{"compound": "titanium vanadium tin sulfide (TiVSn2S8)", "space_group": "P-3m1", "system": "under biaxial strain of -2.4% in the (0001) plane", "method": "rVV10", "strain normal to the (0001) plane [%]": 1.943}
{"compound": "Hg5Se5TeZn", "space_group": "P3", "system": "under biaxial strain of +2% in the (0001) plane", "method": "r2SCAN", "strain normal to the (0001) plane [%]": -1.565}
{"compound": "uranium rhenium boride (UReB3)", "space_group": "P63/mmc", "system": "under biaxial strain of +3.6% in the (0001) plane", "method": "r2SCAN", "strain normal to the (0001) plane [%]": -1.493}
{"compound": "Ga2Ge2S5", "space_group": "P-3m1", "system": "under biaxial strain of -3.6% in the (0001) plane", "method": "r2SCAN+rVV10", "strain normal to the (0001) plane [%]": 2.930}
{"compound": "Sc-Au-Cd compound Sc2Au2Cd3", "space_group": "R-3m", "system": "under biaxial strain of -2.4% in the (0001) plane", "method": "r2SCAN", "strain normal to the (0001) plane [%]": 1.999}
{"compound": "Sr-Mg-Ag-Bi compound Sr3Mg2Ag2Bi4", "space_group": "P-3m1", "system": "under biaxial strain of -2.4% in the (0001) plane", "method": "r2SCAN", "strain normal to the (0001) plane [%]": 1.637}
{"compound": "tin scandium telluride (SnSc6Te10)", "space_group": "R-3m", "system": "under biaxial strain of +3% in the (0001) plane", "method": "HSE06+D3", "strain normal to the (0001) plane [%]": -1.806}
{"compound": "indium scandium aluminum nitride (InSc2Al4N7)", "space_group": "R3m", "system": "under biaxial strain of +2% in the (0001) plane", "method": "r2SCAN", "strain normal to the (0001) plane [%]": -0.962}
{"compound": "Cd7STe6", "space_group": "R3m", "system": "under biaxial strain of -0.5% in the (0001) plane", "method": "HSE06", "strain normal to the (0001) plane [%]": 0.395}
{"compound": "W2MoSe4Te2", "space_group": "P3m1", "system": "+1.5% biaxial strain in the (0001) plane", "method": "HSE06+D3", "strain normal to the (0001) plane [%]": -0.527}
{"compound": "tantalum niobium vanadium nitride (TaNbVN3)", "space_group": "P3m1", "system": "under biaxial strain of +1.5% in the (0001) plane", "method": "r2SCAN", "strain normal to the (0001) plane [%]": -0.471}
{"compound": "LaCo", "space_group": "P63/mmc", "system": "+0.5% biaxial strain in the (0001) plane", "method": "PBEsol", "strain normal to the (0001) plane [%]": -0.339}